{"compound": "Mn2FeB2", "space_group": "P4/mbm, no. 127", "method": "LDA", "calculated band gap [eV]": 0.00}
{"compound": "Rh5Pt3", "space_group": "P4/mmm", "system": "(110) surface, 9.6 Å film", "method": "PBEsol", "calculated band gap [eV]": 0.00}
{"compound": "ordered AgTe0.5S0.5 (100)", "space_group": "Cmc2_1, no. 36", "system": "film thickness 6.7 Å", "method": "HSE12s", "calculated band gap [eV]": 1.31}
{"compound": "V2MnBr6", "space_group": "C2/m, no. 12", "system": "sheet, thickness 1 layer", "method": "HSE06", "remark": "not the ground state", "calculated band gap [eV]": 3.51}
{"compound": "Au6Cu5In", "system": "(001) film, slab thickness ca. 13 Å, Miller indices {110} referred to the underlying cubic lattice", "method": "HSE06", "calculated band gap [eV]": 0.00}
{"compound": "TlCdSbBr6", "space_group": "P312, no. 149", "method": "HSE06", "calculated band gap [eV]": 3.31}
{"compound": "AgCd2TlS4", "space_group": "I-42m, no. 121", "method": "WC", "remark": "doubtful: the gap is so narrow that the bands may be crossed or inverted", "calculated band gap [eV]": 0.06}
{"compound": "B2 ScCo", "method": "WC", "calculated band gap [eV]": 0.00, "measured": "band gap 0 eV (CsCl type, a metal, no gap)"}